Compound & Space group & Theory & Remark & Result \\
\hline
Zr6SiBr8Cl4 & P-1 & DFT (r2SCAN) & - & maximum local magnetic moment 0.11 Bohr magnetons; magnetization 0.00 T; energy change from FM to the most stable non-FM ordering 3 meV per magnetic atom \\
MoSi6PSe8S8 & P1 & r²SCAN+rVV10 & - & maximum local magnetic moment 1.91 Bohr magnetons; magnetization 0.06 T \\
TcSn3Zr12O32 & Fmm2 & DFT (r2SCAN) & the magnetic order is undecided & maximum local magnetic moment 1.71 Bohr magnetons; magnetization 0.06 T; energy change from FM to the most stable non-FM ordering 0.0 meV per magnetic atom \\
Ag8InAl6MoF32 & P-1 & r²SCANh & the magnetic order is undecided & maximum local magnetic moment 1.68 Bohr magnetons; magnetization 0.06 T \\
Co12Ni9Te4 & Cmcm & DFT (r2SCAN) & - & maximum local magnetic moment 2.09 Bohr magnetons; magnetization 0.89 T; magnitude of the spin polarisation P at the Fermi energy 33 %; energy change from FM to the most stable non-FM ordering 15 meV per magnetic atom \\
Ga16PdNi7S32 & C2/m & r²SCAN+rVV10 & the magnetic order is undecided & maximum local magnetic moment 1.41 Bohr magnetons; magnetization 0.04 T \\
Cd3Hg7AgGdTe4Se8 & P1 & r²SCAN+rVV10 & the magnetic order is undecided & maximum local magnetic moment 7.00 Bohr magnetons; magnetization 0.11 T; energy change from FM to the most stable non-FM ordering 0.0 meV per magnetic atom \\
Na3Li2Cu5O6F2 & P21/m & DFT (r2SCAN) & the magnetic order is undecided & maximum local magnetic moment 0.60 Bohr magnetons; magnetization 0.12 T; magnitude of the spin polarisation P at the Fermi energy 80 %; energy change from FM to the most stable non-FM ordering 0.0 meV per magnetic atom \\
Pd2Ta & Cmcm & DFT (r2SCAN) & the magnetic order is undecided & maximum local magnetic moment 0.21 Bohr magnetons; magnetization 0.10 T; magnitude of the spin polarisation P at the Fermi energy 30 %; energy change from FM to the most stable non-FM ordering 0.0 meV per magnetic atom \\
NiSn2F6 & Pa-3 & r²SCAN+U & - & maximum local magnetic moment 1.75 Bohr magnetons; magnetization 0.00 T; energy change from FM to the most stable non-FM ordering -1 meV per magnetic atom \\
IrPtO4 & Cmmm & DFT (r2SCAN) & the magnetic order is undecided & maximum local magnetic moment 0.38 Bohr magnetons; magnetization 0.00 T; magnitude of the spin polarisation P at the Fermi energy 0.00 %; energy change from FM to the most stable non-FM ordering -3 meV per magnetic atom \\
Sr4NiOsO8 & Cmmm & DFT (r2SCAN) & the magnetic order is undecided & maximum local magnetic moment 1.62 Bohr magnetons; magnetization 0.24 T; magnitude of the spin polarisation P at the Fermi energy 100 %; energy change from FM to the most stable non-FM ordering 2 meV per magnetic atom \\
Cu3Ni4V2 & C2/m & DFT (r2SCAN) & the magnetic order is undecided & maximum local magnetic moment 0.31 Bohr magnetons; magnetization 0.00 T; magnitude of the spin polarisation P at the Fermi energy 0.00 %; energy change from FM to the most stable non-FM ordering -1 meV per magnetic atom \\
V5PtF24 & P-1 & r²SCAN+rVV10 & the magnetic order is undecided & maximum local magnetic moment 0.74 Bohr magnetons; magnetization 0.03 T; energy change from FM to the most stable non-FM ordering -5 meV per magnetic atom \\
ZnMn12Al7Si11O48As & P1 & r²SCAN+U & the magnetic order is undecided & maximum local magnetic moment 4.35 Bohr magnetons; magnetization 0.00 T; energy change from FM to the most stable non-FM ordering -4 meV per magnetic atom \\
Co6O7(OH)5 & P21/m & DFT (r2SCAN) & the magnetic order is undecided & maximum local magnetic moment 0.30 Bohr magnetons; magnetization 0.00 T; energy change from FM to the most stable non-FM ordering -1 meV per magnetic atom \\